At the HSE06 level, cubic GaN shows a calculated minimum vertical band gap of 3.001 eV. Experiment gives it a band gap of 3.3 eV (cubic).
According to vdW-DF3-opt2, K2Ag2Cd2Se3S (space group P1) (remark: doubtful: it includes the strain energy of another functional's geometry) has an enthalpy of formation of -0.7 eV/atom.
According to PBEsol, Heusler LiIrGa$_2$ has a mean density of states in a window of roughly ±0.2 eV centred on E$_F$ of 0.386 states/eV per atom, an average Fermi velocity of 8.160 10⁵ m/s, an isotropically averaged Drude plasma energy of 7.421 eV and a bulk resistivity × MFP, directional mean of 8.082 10⁻¹⁶ Ω m².
At the PET-OMAD-S (machine-learned potential) level, Ti$_2$TaBi (space group P4/mmm, tetragonal) shows a c$_{44}$ of 51.97 GPa, a Hill-averaged Poisson ratio of 0.343, a longitudinal sound velocity v$_l$ (polycrystalline) of 3.910 km s⁻¹, a transverse acoustic velocity v$_T$ in polycrystalline form of 1.910 km s⁻¹ and a θ$_D$^el of 241.2 K.
According to Stillinger-Weber (force field), Hg$_3$SeTe$_2$ (space group I$\bar{4}$m2, tetragonal) has a volume of 32 Å³/atom.
According to WC, BaSrAg$_2$Ge$_6$ (space group Amm2, orthorhombic) has an enthalpy of formation of -0.4 eV/atom.
According to LDA, InGaAs2 (space group Cm) (-0.75% biaxial strain in the (001) plane) has a strain energy E$_s$ of 1.000 meV atom⁻¹ and a mean in-plane normal stress in the tension-positive convention of -0.868 GPa.
At the PBEsol level, Ti$_4$LiCu (space group Cmmm, orthorhombic) shows a θ$_D$^el of 397.3 K.
At the DD-r²SCANH level, SrCO3 (space group Ama2) shows a calculated electronic band gap of 8.5 eV.
At the LDA level, TiNbCr4 (space group F-43m) shows a mean density of states in a window of roughly ±0.2 eV centred on E$_F$ of 0.680 states/eV per atom.
According to GFN1-xTB (tight binding), Ga$_5$P$_2$As$_2$Sb (space group Imm2, orthorhombic) has a volume of 24 Å³/atom.
According to MACE-MPA-0 (machine-learned potential), TiSiO4 (space group F-43m) (-1.5% biaxial strain in the (001) plane) has a strain energy E$_s$ of 2.424 meV atom⁻¹ and a mean in-plane normal stress in the tension-positive convention of -1.235 GPa.
At the PBEsol level, Ni$_3$V$_2$O$_8$ (space group P$\bar{1}$, triclinic) shows a minimum optical phonon frequency ω$_{min}$ at the Γ point (imaginary modes negative) of 112.3 cm^-1.
According to r2SCAN, CoNi$_2$ (space group I4/mmm, tetragonal) has a magnetic moment of 1.1 μ_B/atom.
At the PET-OMAD-S (machine-learned potential) level, LuSc$_3$Zn$_2$In$_2$ (space group I4mm, tetragonal) shows a bulk modulus of 72 GPa.
According to PBEsol, CoNiAgIr (space group Pmm2, orthorhombic) has a minimum optical phonon frequency ω$_{min}$ at the Γ point (imaginary modes negative) of 104.0 cm^-1.
According to r2SCAN, Cd2Hg3S3Se2 (space group Imm2) (+1.2% biaxial strain in the (001) plane) has a minimum optical phonon frequency ω$_{min}$ at the Γ point (imaginary modes negative) of 20.23 cm^-1.
At the LDA level, Rh$_2$As$_2$SeS (space group P2$_1$, monoclinic) (remark: doubtful: it includes the strain energy of another functional's geometry) shows an energy relative to the composition-weighted average of RhAsS and RhAsSe in their P213 forms of 12.43 meV atom⁻¹.
According to rVV10, AsCl2Br (space group P1) (at 6 GPa) has a calculated electronic band gap of 1.5 eV.
At the GFN1-xTB (tight binding) level, TiPd$_7$ (space group Fm$\bar{3}$m, cubic) shows a volume of 15 Å³/atom.
According to PBEsol, CdAs$_2$ (space group Pna2$_1$, orthorhombic) has a calculated minimum vertical band gap of 0.890 eV.
At the HSE06 level, In$_6$PSb$_2$As$_3$ (space group C2, monoclinic) shows a calculated electronic band gap of 0.4 eV.
At the PBEsol level, ZrAl$_2$ (space group P6/mmm, hexagonal) (-1.5% strain applied along the [1$\bar{1}$00] axis) shows a mean density of states in a window of roughly ±0.2 eV centred on E$_F$ of 0.387 states/eV per atom, an average Fermi velocity of 6.302 10⁵ m/s, a strain energy E$_s$ of 2.191 meV atom⁻¹ and a uniaxial stress (+ tensile, − compressive) of -2.794 GPa.
According to HISS, IrCoCuAl (space group F-43m) has a mean density of states in a window of roughly ±0.2 eV centred on E$_F$ of 0.268 states/eV per atom, a near-E$_F$ spin polarization of -20.37 %, a polycrystalline shear modulus in the Voigt-Reuss-Hill approximation of 71.18 GPa, a VRH Young's modulus of 189.2 GPa, a c$_{11}$ of 229.7 GPa and a c$_{12}$ of 162.1 GPa.